| formula | symmetry | method | remark | result |
|---|---|---|---|---|
| TeSe2 | C2 | r²SCAN+rVV10 and r²SCAN | signs depend on the cell's orientation | piezoelectric charge coefficient d34 -0.7 pC/N; piezoelectric charge coefficient d36 17.1 pC/N |
| triclinic Zn2MnTaO6 | P1 | r²SCAN+U and HSE06 | signs depend on the cell's orientation | piezoelectric charge coefficient d31 4.3 pC/N; piezoelectric charge coefficient d32 3.6 pC/N; piezoelectric charge coefficient d33 -6.8 pC/N; piezoelectric charge coefficient d34 -5.2 pC/N; piezoelectric charge coefficient d35 -2.6 pC/N; piezoelectric charge coefficient d36 -2.4 pC/N |
| monoclinic gallium metaphosphate | Cc | r²SCAN | signs depend on the cell's orientation | piezoelectric charge coefficient d31 0.4 pC/N; piezoelectric charge coefficient d32 -0.8 pC/N; piezoelectric charge coefficient d33 1.2 pC/N; piezoelectric charge coefficient d35 1.6 pC/N |
| orthorhombic Cu2SiSe2S | Cmc2_1 | r²SCAN | signs depend on the cell's orientation | piezoelectric charge coefficient d15 -0.6 pC/N; piezoelectric charge coefficient d24 3.5 pC/N; piezoelectric charge coefficient d31 0.9 pC/N; piezoelectric charge coefficient d32 -0.9 pC/N; piezoelectric charge coefficient d33 -2.0 pC/N |
| triclinic Hf2ON2 | P1 | r²SCAN | signs depend on the cell's orientation | piezoelectric charge coefficient d21 0.1 pC/N; piezoelectric charge coefficient d22 0.1 pC/N; piezoelectric charge coefficient d23 -0.3 pC/N; piezoelectric charge coefficient d24 -0.3 pC/N; piezoelectric charge coefficient d25 0.1 pC/N; piezoelectric charge coefficient d26 -0.6 pC/N |
| LiV2O5 | Pmn21 | r²SCAN+U and HSE06 | signs depend on the cell's orientation | piezoelectric charge coefficient d15 -12.8 pC/N; piezoelectric charge coefficient d24 -6.1 pC/N; piezoelectric charge coefficient d31 2.8 pC/N; piezoelectric charge coefficient d32 -5.4 pC/N; piezoelectric charge coefficient d33 -6.2 pC/N |
| triclinic ZnIn2Te3S | P1 | r²SCAN+rVV10 and r²SCAN | signs depend on the cell's orientation | piezoelectric charge coefficient d31 2.9 pC/N; piezoelectric charge coefficient d32 -0.7 pC/N; piezoelectric charge coefficient d33 -2.1 pC/N; piezoelectric charge coefficient d34 1.0 pC/N; piezoelectric charge coefficient d35 0.7 pC/N; piezoelectric charge coefficient d36 6.4 pC/N |
| hexagonal gallium(III) iodate | P6_3 | r²SCAN | signs depend on the cell's orientation | piezoelectric charge coefficient d14 -1.2 pC/N; piezoelectric charge coefficient d15 39.6 pC/N; piezoelectric charge coefficient d31 -2.8 pC/N; piezoelectric charge coefficient d33 38.0 pC/N |
| orthorhombic CoMoTeO6 | P2_12_12 | r²SCAN+U+rVV10 and HSE06 | signs depend on the cell's orientation | piezoelectric charge coefficient d14 1.7 pC/N; piezoelectric charge coefficient d25 5.0 pC/N; piezoelectric charge coefficient d36 1.3 pC/N |
| Bi12CoO20 sillenite | - | r²SCAN+U and HSE06 | signs depend on the cell's orientation | piezoelectric charge coefficient d14 -52.1 pC/N |
| Al2SiSe | I-42d | r²SCAN | signs depend on the cell's orientation | piezoelectric charge coefficient d14 4.7 pC/N; piezoelectric charge coefficient d36 3.7 pC/N |
| monoclinic niobium oxydibromide | C2 | r²SCAN+rVV10 and r²SCAN | signs depend on the cell's orientation | piezoelectric charge coefficient d14 1.1 pC/N; piezoelectric charge coefficient d16 -1.4 pC/N; piezoelectric charge coefficient d21 8.9 pC/N; piezoelectric charge coefficient d22 -32.6 pC/N; piezoelectric charge coefficient d23 3.6 pC/N; piezoelectric charge coefficient d25 2.2 pC/N |
| monoclinic V3Si2O8 | Pc | r²SCAN+U and HSE06 | signs depend on the cell's orientation | piezoelectric charge coefficient d31 1.1 pC/N; piezoelectric charge coefficient d32 -0.3 pC/N; piezoelectric charge coefficient d33 -0.7 pC/N; piezoelectric charge coefficient d35 2.1 pC/N |
| triclinic Ag3InF8 | P1 | PBEsol+U | signs depend on the cell's orientation | piezoelectric charge coefficient d31 0.8 pC/N; piezoelectric charge coefficient d32 -0.9 pC/N; piezoelectric charge coefficient d33 1.6 pC/N; piezoelectric charge coefficient d34 1.3 pC/N; piezoelectric charge coefficient d35 0.1 pC/N; piezoelectric charge coefficient d36 -2.7 pC/N |
| monoclinic CuCdAlTe3 | Cm | r²SCAN+rVV10 and r²SCAN | signs depend on the cell's orientation | piezoelectric charge coefficient d31 -0.1 pC/N; piezoelectric charge coefficient d32 0.0 pC/N; piezoelectric charge coefficient d33 0.5 pC/N; piezoelectric charge coefficient d35 -0.8 pC/N |
| rhombohedral CdAl4Sb4S | R3m | r²SCAN+rVV10 and r²SCAN | signs depend on the cell's orientation | piezoelectric charge coefficient d15 0.5 pC/N; piezoelectric charge coefficient d22 -0.6 pC/N; piezoelectric charge coefficient d31 -0.6 pC/N; piezoelectric charge coefficient d33 -0.8 pC/N |